DFT results

Calculations on a neutral F-site vacancy (V_F) (next to 1 Ca, 8 F, 2 La and 1 Na) in sodium calcium lanthanum fluoride (NaCaLaF₆) (space group P3, #143) (27-atom simulation cell) with DFT (r2SCAN) yield a net spin moment of the cell of 1 μB and a largest spin moment on one atom of 0.087 μB. Calculations on neutral Hf on the Fe site (Hf_Fe) in Hf₂Mn₃Fe intermetallic (space group R-3m, #166) (24-atom simulation cell) with DFT (r2SCAN) (remark: doubtful: the average over energy may be far from the value at the Fermi level itself, and can even change the other way) yield a density of states within about 0.4 eV of the Fermi level of 0.893 states/eV per atom.